DFT results

Calculations on an Ir_Pt center in Pt2Yb (No. 227) (1 in 16) with MACE-MPA-0 (machine-learned potential) yield a substitution energy of 0.82 eV.

With PBEsol, we obtain for a F_B center in W2B (No. 140) (1 in 8) an electronic DOS in a window of about ±0.4 eV centered on the Fermi energy of 0.599 states/eV per atom.

Calculations on the (110) surface plane of In2Sc3Te6 (No. 12) (17.8 Å film) with PBEsol yield a surface energy σ of 0.43 J/m^2.

With PET-OMAD-S (machine-learned potential), we obtain for a Va_C (q = 0) center (site 6 of 8) in W3Si5C8 (No. 6) (64-atom cell, from the pure elements) a defect formation enthalpy ΔH_f of 2.18 eV.

With HSE06, we obtain for Zr substituting for La in LaYBi (I4/mmm) (1 in 10) a substitution energy of 0.73 eV.

With HSE06, we obtain for a sheet of TiNiSnS3 a work function φ of 3.94 eV.

Calculations on a Sc_Cd center in cinnabar-type CdTe (1 in 12) with PBEsol (remark: doubtful) yield a substitution energy of -0.84 eV.

Calculations on the (110) surface plane of HgTm (No. 221) (5.2 Å film) with PBEsol yield a surface energy σ of 0.87 J/m^2.

Calculations on ZnCd2MgO4 (No. 8) with HSE06 yield a calculated width of the largest electronic gap close to E_F of 1.982 eV and a calculated gap between the highest occupied and lowest unoccupied levels of 1.982 eV.

With PET-OMat-S (machine-learned potential), we obtain for AlGa2Pd4Sc (No. 166) (remark: without LO-TO splitting) a top zone-centre optical mode of 308 cm-1.

With PBEsol, we obtain for a Ca_In (q = 0) center in InCaGe (No. 194) (36-atom cell, from the pure elements) a defect formation enthalpy ΔH_f of 0.31 eV.

With MACE-MPA-0 (machine-learned potential), we obtain for GeSi13 (No. 160) an isotropic shear modulus μ (Hill approximation) of 48.27 GPa, a Young's modulus (Voigt–Reuss–Hill average) of 121.8 GPa, an elastic stiffness constant C11 of 161.0 GPa, an elastic stiffness constant C12 of 53.36 GPa, an elastic stiffness constant C13 of 41.05 GPa and an elastic stiffness constant C33 of 172.2 GPa.

With PET-OMat-S (machine-learned potential), we obtain for CsCaInBr6 (P312) a lowest zone-centre optic mode frequency (negative when imaginary) of 24.65 cm-1.

With optB88-vdW, we obtain for TiSbP3 (No. 6) (remark: doubtful: it includes the strain energy of another functional's geometry) a formation energy referenced to the Cmmm phases of TiP4 and TiSb4 of 71.36 meV atom⁻¹.

Calculations on AlIn2N3 (No. 119) with PET-MAD-S 1.6 (machine-learned potential) yield a mean atomic volume of 13.7 A^3/atom.

With HSE06, we obtain for the (110) surface plane of Mo3TaTi2 (No. 99) (6.7 Å film) a calculated E_gap of 0.00 eV.

Calculations on K substituting for Ba in Ba2In2O5 (C2/m) (12.5% K) with PBEsol yield a total spin moment per cell of 1 Bohr magnetons and a largest single-site spin moment (m_max) of 0.493 Bohr magnetons.

Calculations on WMoTi2Ge4Si4 (No. 21) with r²SCAN yield an electronic DOS in a window of about ±0.4 eV centered on the Fermi energy of 0.333 states/eV per atom, an isotropic shear modulus μ (Hill approximation) of 110.9 GPa, a Young's modulus (Voigt–Reuss–Hill average) of 268.4 GPa, a formation energy referenced to the F222 phases of TiWGe2Si2 and TiMoGe2Si2 of -0.167 meV atom⁻¹, a ν_H of 0.211 and a longitudinal acoustic velocity (polycrystalline average) of 6.397 km s⁻¹.

Calculations on TiAgAl2 (P4mm) with r²SCAN yield an electronic DOS in a window of about ±0.4 eV centered on the Fermi energy of 0.484 states/eV per atom.

Calculations on Ag substituting for Os in Os2B3 (P63/mmc) (1 in 16) with HSE06 (remark: doubtful) yield a substitution energy of 4.41 eV.

Calculations on the (100) surface plane of Zn2NBr (No. 33) (15.5 Å film) with PET-OMAD-S (machine-learned potential) yield a surface energy σ of 0.64 J/m^2.

With vdW-DF-C09, we obtain for the (100) surface plane of CuMgBa (No. 129) (10.8 Å film) a calculated E_gap of 0.00 eV.

Calculations on the (11-20) surface of Mg4Au3Cu (R-3m) (11.4 Å film) with BEEF-vdW (remark: doubtful: it includes the strain energy of another functional's geometry) yield a surface energy σ of 0.87 J/m^2.

With MS-B86bl, we obtain for the (001) surface plane of PdCaAs2 (No. 63) (4.6 Å film) a work function φ of 4.08 eV.

With SevenNet-l3i5 (machine-learned potential), we obtain for La4Ag3Au (Pm) a mean atomic volume of 29.0 A^3/atom.

With r²SCAN, we obtain for Ge substituting for Al (3-fold site) in YAl3C3 (P63/mmc) (1 in 24) a calculated gap between the highest occupied and lowest unoccupied levels of 0.000 eV.

Calculations on the (110) surface plane of Ni2TiSc (No. 123) (6.4 Å film) with MACE-MPA-0 (machine-learned potential) yield a surface energy σ of 1.35 J/m^2.

Calculations on a Va_Sn (q = 0) center in Sn2Zn2SrBa (No. 164) (24-atom cell) with r²SCAN yield an electronic DOS in a window of about ±0.4 eV centered on the Fermi energy of 0.370 states/eV per atom.

Calculations on the (010) surface of MgCdZnTe3 (Imm2) (4.5 Å film) with r²SCAN yield a surface energy σ of 0.27 J/m^2.

Calculations on a sheet of Sb2S3 (P21/c) (4 layers) with LDA yield an EA of 4.13 eV.

With LDA, we obtain for the (010) surface plane of Al2Ga3N2Sb3 (No. 8) (3.8 Å film) a valence band maximum below the vacuum level of 5.35 eV.

Calculations on a (110) film of PdSn (about 10 Å thick) with PBEsol yield a cell parameter a of 6.288 Å, a unit-cell edge length b of 7.280 Å, a mean distance to the closest neighbouring atom of 2.631 Å and a thickness between the outermost atoms of 9.120 Å.